First-principles data

Ni<sub>14</sub>VNb in No. 123 was studied in DFT (r2SCAN), where its Nb 4d orbital occupancy per atom equals 4.4, its centre of gravity of the occupied Nb 4d states with respect to the Fermi energy equals -3.69 eV, its V 3d orbital occupancy per atom equals 3.9, its centre of gravity of the occupied V 3d states with respect to the Fermi energy equals -2.73 eV, its Ni 3d orbital occupancy per atom equals 8.8 and its centre of gravity of the occupied Ni 3d states with respect to the Fermi energy equals -2.26 eV.

Ni<sub>4</sub>Hf<sub>2</sub>ScSi<sub>4</sub> in No. 71 was studied in DFT (r2SCAN), where its Si 3p orbital occupancy per atom equals 3.1 and its centre of gravity of the occupied Si 3p states with respect to the Fermi energy equals -3.75 eV.

Ca2IrPdSn4 in Amm2 was studied in DFT (r2SCAN), where its Sn 5p orbital occupancy per atom equals 3.0 and its centre of gravity of the occupied Sn 5p states with respect to the Fermi energy equals -3.19 eV.

PaGaHgBr<sub>6</sub> in No. 163 was studied in r2SCAN+rVV10, where its Pa 5f orbital occupancy per atom equals 1.6, its barycentre of the filled part of the Pa 5f band referenced to the valence band edge E<sub>v</sub> equals -2.32 eV, its Br 4p orbital occupancy per atom equals 5.2 and its barycentre of the filled part of the Br 4p band referenced to the valence band edge E<sub>v</sub> equals -2.98 eV.

GaPd<sub>5</sub>Mg<sub>4</sub> in No. 123 was studied in DFT (r2SCAN), where its Pd 4d orbital occupancy per atom equals 9.6, its centre of gravity of the occupied Pd 4d states with respect to the Fermi energy equals -3.39 eV, its Ga 4s orbital occupancy per atom equals 1.1, its centre of gravity of the occupied Ga 4s states with respect to the Fermi energy equals -7.50 eV, its Ga 4p orbital occupancy per atom equals 2.3 and its centre of gravity of the occupied Ga 4p states with respect to the Fermi energy equals -3.99 eV.

Within DFT (r2SCAN), In<sub>2</sub>Mg<sub>3</sub>La in No. 12 is found to have an In 5p orbital occupancy per atom of 3.1 and a centre of gravity of the occupied In 5p states with respect to the Fermi energy of -2.05 eV.

Within r2SCAN+U, Fe<sub>4</sub>Mn<sub>2</sub>BaO<sub>11</sub> in No. 9 is found to have a Ba 5p orbital occupancy per atom of 5.9, a barycentre of the filled part of the Ba 5p band referenced to the valence band edge E<sub>v</sub> of -10.66 eV, a Mn 3d orbital occupancy per atom of 4.8, a barycentre of the filled part of the Mn 3d band referenced to the valence band edge E<sub>v</sub> of -4.46 eV, a Fe 3d orbital occupancy per atom of 5.7 and a barycentre of the filled part of the Fe 3d band referenced to the valence band edge E<sub>v</sub> of -5.77 eV.

C<sub>5</sub>H<sub>12</sub>N<sub>2</sub>O in No. 15 was studied in r2SCAN+rVV10, where its C 2p orbital occupancy per atom equals 2.9, its barycentre of the filled part of the C 2p band referenced to the valence band edge E<sub>v</sub> equals -5.30 eV, its H 1s orbital occupancy per atom equals 0.7, its barycentre of the filled part of the H 1s band referenced to the valence band edge E<sub>v</sub> equals -5.20 eV, its O 2p orbital occupancy per atom equals 4.7 and its barycentre of the filled part of the O 2p band referenced to the valence band edge E<sub>v</sub> equals -2.75 eV.